Computed values

SevenNet-l3i5 (machine-learned potential) predicts that a Hg-for-Ga substitution in a sheet of ordered Al0.5Ga0.5Cl3 (1 in every 4 substituted) has a substitution energy of 2.43 eV.